Simulation summary

With a learned potential, on a structure that it relaxed and DFT didn't, we obtain for ScMo3 [P4/nmm] (partner: Ru(0001), face: (0 0 1)) a work of adhesion to Ru(0001) by a learned potential, on a structure that it relaxed and DFT didn't of 3.57 J/m².